Calculated properties

* 4H-SiC in P63mc, Li on Si's site, 4H polytype, quasi-cubic (k) Si site, neutral, 3 unpaired electrons: r2SCAN minimum principal value of the onsite force-constant tensor Φii of the lithium atom 3.9 eV/Å², Li self-force constant in the principal direction of intermediate stiffness 5.4 eV/Å², maximum principal value of the onsite force-constant tensor Φii of the lithium atom 5.4 eV/Å²